First-principles data

Formula & Space group & System & Method & Energy of adsorption E_ad of H bound to an anion [eV] \\
\hline
Mg13 Mn17 O48(001) slab & P-1 & on: anion & r²SCAN+U & -2.99 \\
K3 Mo2 O8(100) slab & C2/c & on: anion & r²SCAN+U & -2.43 \\